DFT results

- Ba₆Cu₃N₅ (P4₂mc): r2SCAN shifted to the HSE06 gap refractive index extrapolated to infinite wavelength 2.67, high-frequency dielectric constant ε_∞ 7.14, refractive index at a wavelength of 589 nm 3.29, birefringence in the long-wavelength limit 0.064, optical anisotropy Δn (589 nm) 0.168, direct-transition absorption onset at α = 1 × 10⁴ cm⁻¹ 1.83 eV
- UCm₂N₄ (Pbam): r2SCAN shifted to the HSE06 gap refractive index extrapolated to infinite wavelength 2.90, high-frequency dielectric constant ε_∞ 8.39, refractive index at a wavelength of 589 nm 3.14, birefringence in the long-wavelength limit 0.064, optical anisotropy Δn (589 nm) 0.071, direct-transition absorption onset at α = 1 × 10⁴ cm⁻¹ 2.77 eV
- Ba₂CeZnSe₅ (Cmc2₁): r2SCAN+rVV10 shifted to the HSE06 gap refractive index extrapolated to infinite wavelength 2.52, high-frequency dielectric constant ε_∞ 6.33, refractive index at a wavelength of 589 nm 2.91, birefringence in the long-wavelength limit 0.128, optical anisotropy Δn (589 nm) 0.208, direct-transition absorption onset at α = 1 × 10⁴ cm⁻¹ 1.95 eV
- Ba2HgO2At2 (C2/m): r2SCAN+rVV10 shifted to the HSE06 gap refractive index extrapolated to infinite wavelength 2.15, high-frequency dielectric constant ε_∞ 4.63, refractive index at a wavelength of 589 nm 2.24, birefringence in the long-wavelength limit 0.082, optical anisotropy Δn (589 nm) 0.096, Abbe number V_d 19
- NaAmW₂O₈ (I4̄): r2SCAN shifted to the HSE06 gap refractive index extrapolated to infinite wavelength 1.95, high-frequency dielectric constant ε_∞ 3.79, refractive index at a wavelength of 589 nm 1.98, birefringence in the long-wavelength limit 0.039, optical anisotropy Δn (589 nm) 0.043, Abbe number V_d 42
- Cs2NaCmBr6 (Fm-3m): r2SCAN+rVV10 shifted to the HSE06 gap refractive index extrapolated to infinite wavelength 1.72, high-frequency dielectric constant ε_∞ 2.97, refractive index at a wavelength of 589 nm 1.75, Abbe number V_d 40, direct-transition absorption onset at α = 1 × 10⁴ cm⁻¹ 5.56 eV, computed E_onset − E_g 0.14 eV
- Fr2AsCl5 (I4mm): r2SCAN+rVV10 shifted to the HSE06 gap refractive index extrapolated to infinite wavelength 1.82, high-frequency dielectric constant ε_∞ 3.31, refractive index at a wavelength of 589 nm 1.87, birefringence in the long-wavelength limit 0.144, optical anisotropy Δn (589 nm) 0.174, Abbe number V_d 23
- CrTiVSe4 (Cm): r2SCAN shifted to the HSE06 gap refractive index extrapolated to infinite wavelength 3.57, high-frequency dielectric constant ε_∞ 12.7, refractive index at a wavelength of 589 nm 3.59, birefringence in the long-wavelength limit 0.221, optical anisotropy Δn (589 nm) 1.948, direct-transition absorption onset at α = 1 × 10⁴ cm⁻¹ 1.38 eV